DFT results

Rb₂NbBr₆ in C2/m | MS-B86bl | density of electronic states g(E) within roughly 0.2 eV on either side of the Fermi level: 1.146 states/eV per atom
Pt₂Pd₅ in C2/m | GGA-PBEsol | density of electronic states g(E) within roughly 0.2 eV on either side of the Fermi level: 1.945 states/eV per atom
TiRhCu2 in I4/mmm | HSE06 | density of electronic states g(E) within roughly 0.2 eV on either side of the Fermi level: 0.297 states/eV per atom | mean carrier speed at the Fermi energy: 5.538 10⁵ m/s
Fe₄IrCoSi₂ in P4̄m2 | r²SCAN | density of electronic states g(E) within roughly 0.2 eV on either side of the Fermi level: 0.432 states/eV per atom | near-EF spin polarization: 0.57 % | maximum atom-resolved spin moment: 2.937 Bohr magnetons | local orbital moment on the most magnetic species: 0.039 Bohr magnetons
D019 MoCo₃, (0001) in-plane biaxial strain of +1% | PBEsol+SOC | density of electronic states g(E) within roughly 0.2 eV on either side of the Fermi level: 0.794 states/eV per atom | maximum atom-resolved spin moment: 0.340 Bohr magnetons | maximum absolute local orbital moment: 0.012 Bohr magnetons
Ti₃Cr₂C₂N₃ in I4mm, external pressure of 8 GPa | GGA-PBEsol | density of electronic states g(E) within roughly 0.2 eV on either side of the Fermi level: 0.469 states/eV per atom | near-EF spin polarization: 1.32 % | maximum atom-resolved spin moment: 2.224 Bohr magnetons
Ni₂Co₇ in Immm | optPBE-vdW | density of electronic states g(E) within roughly 0.2 eV on either side of the Fermi level: 1.122 states/eV per atom | near-EF spin polarization: -73.83 % | maximum atom-resolved spin moment: 1.652 Bohr magnetons
TiVCSi in P3̄m1, -1.6% [0001] uniaxial strain | r²SCAN+rVV10 | density of electronic states g(E) within roughly 0.2 eV on either side of the Fermi level: 0.424 states/eV per atom | strain energy: 2.695 meV atom⁻¹ | applied uniaxial stress (σ > 0 for tension): -4.772 GPa
Ca₂TaPt₄Si₃ in P4̄m2 | optB88-vdW | density of electronic states g(E) within roughly 0.2 eV on either side of the Fermi level: 0.690 states/eV per atom
LuNi5 in P6/mmm | BEEF-vdW | density of electronic states g(E) within roughly 0.2 eV on either side of the Fermi level: 0.995 states/eV per atom | near-EF spin polarization: -39.16 % | maximum atom-resolved spin moment: 0.392 Bohr magnetons
MgHf2B6 in P6/mmm, on the lattice of MgTi2B6 | SCAN | density of electronic states g(E) within roughly 0.2 eV on either side of the Fermi level: 0.135 states/eV per atom
MnMo₅ in Cmmm | OFR2 (remark: not the ground state) | density of electronic states g(E) within roughly 0.2 eV on either side of the Fermi level: 0.869 states/eV per atom | near-EF spin polarization: 38.73 % | maximum atom-resolved spin moment: 2.644 Bohr magnetons
Hf₂TaPtSi₄ in Pmm2 | r²SCAN-L | density of electronic states g(E) within roughly 0.2 eV on either side of the Fermi level: 0.538 states/eV per atom
B2 MgLa | GGA-PBEsol | density of electronic states g(E) within roughly 0.2 eV on either side of the Fermi level: 0.982 states/eV per atom | mean carrier speed at the Fermi energy: 3.738 10⁵ m/s | Hill shear modulus: 20.97 GPa | Hill-averaged Young's modulus: 52.91 GPa | elastic tensor component C11: 47.81 GPa | elastic tensor component C12: 31.53 GPa
tetragonal molybdenum monoboride, external pressure of 6 GPa | HSE06 | density of electronic states g(E) within roughly 0.2 eV on either side of the Fermi level: 0.265 states/eV per atom
CrS2 in P-3m1 | rev-vdW-DF2 | density of electronic states g(E) within roughly 0.2 eV on either side of the Fermi level: 0.675 states/eV per atom | mean carrier speed at the Fermi energy: 2.688 10⁵ m/s | near-EF spin polarization: 85.61 % | maximum atom-resolved spin moment: 2.300 Bohr magnetons
ZrHfSi in I4/mmm | N12-SX | density of electronic states g(E) within roughly 0.2 eV on either side of the Fermi level: 0.536 states/eV per atom
TiTeSe₂ in Pm, +1.2% [100] uniaxial strain | r²SCAN+D3(BJ) (remark: doubtful: the average over energy may be far from the value at the Fermi level itself, and can even change the other way) | density of electronic states g(E) within roughly 0.2 eV on either side of the Fermi level: 0.168 states/eV per atom
BaSr₂PdO₅ in Immm | r²SCAN-L | density of electronic states g(E) within roughly 0.2 eV on either side of the Fermi level: 0.285 states/eV per atom
V₂MoTe₆ in C2/m, +0.75% [100] uniaxial strain | r²SCAN | density of electronic states g(E) within roughly 0.2 eV on either side of the Fermi level: 0.347 states/eV per atom
La₂Cu₂AlInGa₄ in Pmm2 | GGA-PBEsol | density of electronic states g(E) within roughly 0.2 eV on either side of the Fermi level: 0.278 states/eV per atom | Hill shear modulus: 49.79 GPa | Hill-averaged Young's modulus: 125.2 GPa | ν_VRH: 0.258 | longitudinal sound speed in the polycrystalline material: 4.644 km s⁻¹ | transverse acoustic velocity vT in polycrystalline form: 2.654 km s⁻¹
rock salt indium nitride in Fm3̄m | GGA-PBEsol | density of electronic states g(E) within roughly 0.2 eV on either side of the Fermi level: 0.021 states/eV per atom | ΔE relative to R3m: 156.9 meV atom⁻¹
HfVSb in I4/mmm | LDA | density of electronic states g(E) within roughly 0.2 eV on either side of the Fermi level: 0.543 states/eV per atom
LaRhGa in P-62m | BEEF-vdW | density of electronic states g(E) within roughly 0.2 eV on either side of the Fermi level: 0.828 states/eV per atom